First-principles data

Calculations on Br incorporated on the Te sublattice ($\mathrm{Br_{Te}}$) in La$_3$RuTe (space group C2/m) (1 in 6) with r2SCAN+rVV10+SOC (remark: doubtful: the cells may differ in a second way, such as a distortion that only some of them made, so their differences needn't come from the stated change) yield an electronic density of states near the Fermi level (within about 0.4 eV) of 0.690 states/eV per atom.
With r2SCAN+D3(BJ), we obtain for a neutral missing W atom ($\mathrm{V_{W}}$) in TaNbW$_2$S$_8$ (space group P$\bar{6}$m2) (48-atom cell) an electronic density of states near the Fermi level (within about 0.4 eV) of 0.474 states/eV per atom.
Calculations on a neutral Al-on-Mo antisite in MoIr5Al4 (space group P4/mmm) (40-atom cell) with HSE03 yield an electronic density of states near the Fermi level (within about 0.4 eV) of 0.208 states/eV per atom.
With HISS, we obtain for As incorporated on the Te sublattice ($\mathrm{As_{Te}}$) (site 4 of 4) in HfSnS$_2$Te$_2$ (space group P3m1) (1 in 12) an electronic density of states near the Fermi level (within about 0.4 eV) of 0.168 states/eV per atom.
With HSE, we obtain for a neutral missing C atom ($\mathrm{V_{C}}$) (site 2 of 4) in Hf$_2$Zr$_5$C$_7$ (space group R$\bar{3}$m) (42-atom cell) an electronic density of states near the Fermi level (within about 0.4 eV) of 0.111 states/eV per atom.
With vdW-DF3-opt1, we obtain for Ca$_2$Pt$_3$CuAl$_4$ (space group P$\bar{4}$m2) an electronic density of states near the Fermi level (within about 0.4 eV) of 0.502 states/eV per atom.
With r2SCAN+rVV10, we obtain for a neutral Ti vacancy (site 7 of 9) in Ti13Si3 (space group Pmm2) (32-atom cell) an electronic density of states near the Fermi level (within about 0.4 eV) of 1.020 states/eV per atom.
With HSE, we obtain for Pb incorporated on the Ag sublattice ($\mathrm{Pb_{Ag}}$) in RhAgF$_6$ (space group R$\bar{3}$) (1 in 4) an electronic density of states near the Fermi level (within about 0.4 eV) of 0.098 states/eV per atom, a degree of spin polarisation around E$_F$ of -96.50 %, a net spin magnetic moment per cell of 7 μB and a largest atomic spin magnetic moment of 0.745 μB.
Calculations on a neutral missing Ag atom ($\mathrm{V_{Ag}}$) in Pd$_2$AgCuIn (space group R3m) (35-atom cell) with HSE yield an electronic density of states near the Fermi level (within about 0.4 eV) of 0.338 states/eV per atom.
Calculations on a neutral missing S atom ($\mathrm{V_{S}}$) (site 2 of 7) in NbMo$_3$S$_7$Se (space group Cm) (24-atom cell) with GFN1-xTB (tight binding) yield an electronic density of states near the Fermi level (within about 0.4 eV) of 0.468 states/eV per atom.
With r²SCAN, we obtain for Hf$_3$NbCo$_2$ (space group P4/mmm) an electronic density of states near the Fermi level (within about 0.4 eV) of 0.894 states/eV per atom.
With GGA-PBEsol, we obtain for AuCuSn$_2$ (space group R$\bar{3}$) an electronic density of states near the Fermi level (within about 0.4 eV) of 0.347 states/eV per atom.
Calculations on a neutral missing Ti atom ($\mathrm{V_{Ti}}$) (14-fold site) in Ti$_2$Ni$_2$Cu$_2$InAl (space group P$\bar{4}$m2) (32-atom cell) with SG4 yield an electronic density of states near the Fermi level (within about 0.4 eV) of 0.567 states/eV per atom.
With GGA-PBEsol, we obtain for PdPt$_3$Ni$_4$Ge$_2$Ti$_2$ (space group I4mm) (remark: doubtful: the average over energy may be far from the value at the Fermi level itself, and can even change the other way) an electronic density of states near the Fermi level (within about 0.4 eV) of 0.465 states/eV per atom.
Calculations on a neutral missing Si atom ($\mathrm{V_{Si}}$) (9-fold site) in HfMoSi$_4$ (space group P4/mmm) (24-atom cell) with LDA yield an electronic density of states near the Fermi level (within about 0.4 eV) of 0.402 states/eV per atom.
Calculations on Y$_5$TeSe$_5$ (space group C2/m) with HSE yield an electronic density of states near the Fermi level (within about 0.4 eV) of 0.301 states/eV per atom.